Calculated properties

Calculations on La3Ag2Zn7 (R-3m) with r2SCAN yield a unscreened plasma energy of free electrons of 3.61 eV, a least unscreened plasma energy over polarisations of 3.47 eV, a lowest plasmon of 11.48 eV, a plasmonic quality −ε1/ε2 at 633 nm of 0.38, a sunlight absorbed by an opaque piece of 32 % and a daylight through a 10 nm film of 23 %.
With r2SCAN, we obtain for Ti4PdSi (P4/mcc) a unscreened plasma energy of free electrons of 2.03 eV, a least unscreened plasma energy over polarisations of 1.88 eV, a lowest plasmon of 15.36 eV, a plasmonic quality −ε1/ε2 at 633 nm of 0.12, a sunlight absorbed by an opaque piece of 42 % and a daylight through a 10 nm film of 26 %.
Calculations on HfTi2Rh5 (Pbam) with r2SCAN yield a unscreened plasma energy of free electrons of 2.97 eV, a least unscreened plasma energy over polarisations of 2.76 eV, a lowest plasmon of 10.85 eV, a sunlight absorbed by an opaque piece of 41 %, a daylight through a 10 nm film of 15 % and a width of hyperbolic range of 0.00 eV.
Calculations on NbNi4Al5 (P4/mmm) with r2SCAN yield a unscreened plasma energy of free electrons of 4.88 eV, a least unscreened plasma energy over polarisations of 4.07 eV, a lowest plasmon of 18.36 eV, a plasmonic quality −ε1/ε2 at 633 nm of 0.22, a sunlight absorbed by an opaque piece of 40 % and a daylight through a 10 nm film of 31 %.
With r2SCAN, we obtain for TaCoGa2 (P4/mmm) a unscreened plasma energy of free electrons of 4.50 eV, a least unscreened plasma energy over polarisations of 2.62 eV, a lowest plasmon of 19.13 eV, a plasmonic quality −ε1/ε2 at 633 nm of 0.08, a sunlight absorbed by an opaque piece of 42 % and a daylight through a 10 nm film of 24 %.
With r2SCAN, we obtain for Rh2IrGa3 (P4/mmm) a unscreened plasma energy of free electrons of 4.80 eV, a least unscreened plasma energy over polarisations of 4.64 eV, a lowest plasmon of 19.62 eV, a sunlight absorbed by an opaque piece of 47 %, a daylight through a 10 nm film of 27 % and a width of hyperbolic range of 0.00 eV.
Calculations on TaV3Ga2 (C2/m) with r2SCAN yield a unscreened plasma energy of free electrons of 2.31 eV, a least unscreened plasma energy over polarisations of 2.23 eV, a lowest plasmon of 19.10 eV, a sunlight absorbed by an opaque piece of 42 %, a daylight through a 10 nm film of 19 % and a width of hyperbolic range of 0.00 eV.
With r2SCAN, we obtain for LuOs2Si2 (I4/mmm) a unscreened plasma energy of free electrons of 4.75 eV, a least unscreened plasma energy over polarisations of 4.48 eV, a lowest plasmon of 21.49 eV, a plasmonic quality −ε1/ε2 at 633 nm of 0.08, a sunlight absorbed by an opaque piece of 47 % and a daylight through a 10 nm film of 47 %.
With r2SCAN, we obtain for Cr3Rh3Ir2 (Immm) a unscreened plasma energy of free electrons of 4.66 eV, a least unscreened plasma energy over polarisations of 3.77 eV, a plasmonic quality −ε1/ε2 at 633 nm of 0.23, a sunlight absorbed by an opaque piece of 31 %, a daylight through a 10 nm film of 12 % and a width of hyperbolic range of 0.00 eV.
Calculations on B2 LuRh with r2SCAN yield a unscreened plasma energy of free electrons of 5.02 eV, a lowest plasmon of 11.64 eV, a plasmonic quality −ε1/ε2 at 633 nm of 0.60, a sunlight absorbed by an opaque piece of 39 %, a daylight through a 10 nm film of 45 % and a mean interband ε2 from 800 to 2500 nm of 34.
With r2SCAN, we obtain for Sr4AuN (I41/a) a unscreened plasma energy of free electrons of 1.56 eV, a least unscreened plasma energy over polarisations of 1.19 eV, a plasmonic quality −ε1/ε2 at 633 nm of 0.28, a sunlight absorbed by an opaque piece of 54 %, a daylight through a 10 nm film of 58 % and a width of hyperbolic range of 0.00 eV.
With r²SCAN+rVV10, we obtain for MgXe2 (P4/nmm) a unscreened plasma energy of free electrons of 2.06 eV, a least unscreened plasma energy over polarisations of 0.00 eV, a lowest plasmon of 2.90 eV, a width of clear window above plasmon of 5.13 eV, a plasmonic quality −ε1/ε2 at 633 nm of 0.88 and a sunlight absorbed by an opaque piece of 46 %.
With r2SCAN, we obtain for ScNb2Ga4 (I4/mmm) a unscreened plasma energy of free electrons of 3.61 eV, a least unscreened plasma energy over polarisations of 3.54 eV, a lowest plasmon of 16.19 eV, a sunlight absorbed by an opaque piece of 48 %, a daylight through a 10 nm film of 27 % and a width of hyperbolic range of 0.00 eV.
With r2SCAN, we obtain for YAu4Ga (P2/m) a unscreened plasma energy of free electrons of 5.41 eV, a least unscreened plasma energy over polarisations of 4.85 eV, a lowest plasmon of 11.33 eV, a plasmonic quality −ε1/ε2 at 633 nm of 0.87, a sunlight absorbed by an opaque piece of 29 % and a daylight through a 10 nm film of 27 %.
Calculations on TaMnFeAl (F-43m) with r2SCAN yield a unscreened plasma energy of free electrons of 3.28 eV, a lowest plasmon of 18.97 eV, a sunlight absorbed by an opaque piece of 47 %, a daylight through a 10 nm film of 25 % and a mean interband ε2 from 800 to 2500 nm of 35.
With r2SCAN, we obtain for V3Fe (Pm-3n) a unscreened plasma energy of free electrons of 2.62 eV, a lowest plasmon of 11.19 eV, a plasmonic quality −ε1/ε2 at 633 nm of 0.30, a sunlight absorbed by an opaque piece of 32 %, a daylight through a 10 nm film of 13 % and a mean interband ε2 from 800 to 2500 nm of 76.